DFT results

compound  symmetry  functional  remark  result
C18H12N2O4  #2  r2SCAN with spin–orbit coupling  -  SOC-induced valence-band spin splitting 0.00 meV; VB spin-splitting coefficient α 0.00 eV Å; conduction-band spin splitting 0.00 meV; conduction-band spin-splitting coefficient α 0.00 eV Å
Ba2Au4Ga3Si  P-4m2  DFT-r2SCAN  metallic, and in good metals electrons carry most of the heat  bulk modulus divided by modulus of rigidity 3.06; speed of longitudinal sound waves 3.22 km s⁻¹; transverse sound velocity 1.53 km s⁻¹; mean sound speed 1.73 km s⁻¹; characteristic Debye temperature Θ 182 K; κ_min 0.44 W/(m·K)
AgCuF3  P63/mmc  r2SCAN+U  -  ΔHf -1.55 eV per atom
TaFeIr2  #123  DFT-r2SCAN  -  volume 14.4 Å^3/atom
rhombohedral chromium sesquisulfide  -  DFT-r2SCAN  -  K0 73 GPa
C12H9Cl2CuN3S  #9  r2SCAN+rVV10  -  average volume of copper atoms by Bader partitioning 12.1 Å^3; average volume of carbon atoms by Bader partitioning 10.0 Å^3; average volume of nitrogen atoms by Bader partitioning 12.6 Å^3; average volume of hydrogen atoms by Bader partitioning 5.8 Å^3; average volume of sulfur atoms by Bader partitioning 19.9 Å^3; average volume of chlorine atoms by Bader partitioning 31.1 Å^3
TlBi2NiO6  R3  r2SCAN+U  -  me* 2.00 mₑ
skutterudite CeOs4P12  -  DFT-HSE06  -  max abs(m) in Ce atomic spheres 0.90 Bohr magnetons
TaPt2Zn2  #65  DFT-r2SCAN  -  maximum ρλ over the transport axes 40.7 ×10⁻¹⁶ Ω m²
Na5AmO6  #12  DFT-r2SCAN  -  C44 30.5 GPa; C55 41.9 GPa; C66 43.2 GPa; C15 11.7 GPa; C25 -1.9 GPa; C35 3.4 GPa
Cs2CoPu3O12  #166  DFT-HSE06  -  theoretical smallest direct gap 1.76 eV
CaAu2Sb  #47  DFT-r2SCAN  -  density of states at the Fermi level 0.21 per eV per atom